compound; space group; system; method; result
Ga2Y; P6/mmm, no. 191; -; r2SCAN; "c33 126.5 GPa; c44 59.57 GPa; Poisson's ratio (Voigt–Reuss–Hill average) 0.194; longitudinal acoustic velocity (polycrystalline average) 5.239 km/s; v_t (polycrystal) 3.230 km/s; Θ_D (elastic) 385.7 K"
In2Al2P3As; Cmm2; Cd substituting for Al, 1 in 8; HSE06; "computed widest band gap in the vicinity of the Fermi level 1.895 eV; computed energy gap between occupied and unoccupied states 0.000 eV"